DFT results

With DFT-r2SCAN, we obtain for substitutional S on a Ti site at the C54 TiSi₂(001)/N-terminated TiN(111) coincidence interface (1 solute per 1.38 nm², 7:19 surface-cell coincidence, twist 4.2°, TiN strain -3.1% and -3.6%, axes set so that a < b < c) (remark: not checked against measurements; an idealized interface, with no sites tried inside the TiN; may depend strongly on the coverage; the host has moments that may be an artifact; the conductor would break within itself first; the fracture surfaces are metastable) a bulk-to-free-surface segregation energy of a substitutional solute, bulk TiSi₂ to TiSi₂ fracture surface (negative ⇒ segregation favoured) of -5.96 eV.